{"formula": "*CH₂CF₂ → *CHCF₂ + *H over Rh(100)", "xc": "r²SCAN+rVV10//rev-vdW-DF2", "remark": "not checked against measurements", "reaction energy (each species adsorbed separately) [eV]": -0.13}
{"formula": "Si(111):OH (one OH bound to each first-layer Si)", "case": "etch step (*Si)3Si(OH) + HBr(g) → (*Si)2SiBr(OH) + *SiH (HBr breaking the Si-Si back bond), 1.15 nm² cell", "xc": "r²SCAN+rVV10", "remark": "not checked against measurements", "reaction energy (from the separated reactants to the product) [eV]": -0.42}
{"formula": "reaction Ir(cyclo[CH2CH2CHCHCH2CHCHCH])(Cp)* → Ir(Cp)* + cyclo[CH2CH2CHCHCH2CHCHCH]* on Ir(100)", "xc": "RPBE//rev-vdW-DF2", "remark": "this method puts whole depositions too far uphill; an adsorbate's ring lies on the surface, and has nearly left its metal", "reaction energy (each species adsorbed separately) [eV]": -1.51}
{"formula": "decomposition of chemisorbed or physisorbed SiCl₃OCH(CH₃)₂ to surface-bound SiCl₂OCH(CH₃)₂ and Cl on Si/Ti-terminated Ti₅Si₃(0001)", "xc": "optB88-vdW//rev-vdW-DF2", "remark": "not checked against measurements; the program warned about an electronic state", "reaction energy (each species adsorbed separately) [eV]": -2.25}
{"formula": "the reaction cyclo[CCCCHCH]* → CCHCHCC* on Al-terminated D023-ZrAl3(110)", "xc": "optB88-vdW//rev-vdW-DF2", "remark": "not checked against measurements", "reaction energy (each species adsorbed separately) [eV]": 0.21}
{"formula": "amorphous SiO₂ surface with 4.1 OH nm⁻²", "case": "etch step (*O)2SiF2 + HF(g) + NH3(g) → (*O)SiF3 + *OH + NH3(g) (HF breaking the Si-O back bond, with NH3 as the proton's relay), at a site where one Si atom starts bonded to F at 1.58, F at 1.58, O at 1.59, O at 1.61 Å, 1.45 nm² cell", "xc": "RPBE//r²SCAN+rVV10", "remark": "not checked against measurements; one patch of a glass that a learned potential made; one site of one small amorphous model; the reference surface relaxed to a lower form; the surface is metastable, as it has a lower form", "reaction energy (from the separated reactants to the separated products) [eV]": -0.14, "reaction energy (from the separated reactants to the separated products, at the best site found) [eV]": -0.57}
{"formula": "CH₃NCH₂* → CH₃NCH* + H*, Al/Cu-terminated θ-CuAl₂(101)", "xc": "rev-vdW-DF2", "remark": "not checked against measurements", "reaction energy (each species adsorbed separately) [eV]": 0.31}